Simulation summary

Compound; System; Method; Remark; Result
gaseous CH2FI; name: fluoroiodomethane; B2GP-PLYP-D3(BJ)//ωB97X-D3(BJ); not checked against measurements; EA_ad (anion is a loosely bound fragment complex) 1.00 eV
rocksalt-structured Al₀.₇₅Sc₀.₂₅N with 4.17% of its cation sites taken by Ca and 4.17% by Zr; zero stress, one Al₃₂Sc₁₂Zr₂Ca₂N₄₈ special quasirandom structure (SQS); r2SCAN; not checked against measurements; a lattice parameter 4.242 Å
an antiparallel bilayer of GaSe-type AlS on H-MoTe2 midway between AbA BaaB and AbA CbbC stacking; sites lettered from the bottom, anions in capitals, strained to a common lattice; HSE06-D3(BJ) on r2SCAN+rVV10 geometries; not checked against measurements; electrostatic potential difference (vacuum above minus vacuum below) 59.4 mV
gas-phase dissociative electron attachment e⁻ + SiH2(OSiMe3) → SiH(OSiMe3)⁻ + H; -; PBE0-D3(BJ)//ωB97X-D3(BJ); not checked against measurements; thermodynamic threshold (T = 0 K) 1.86 eV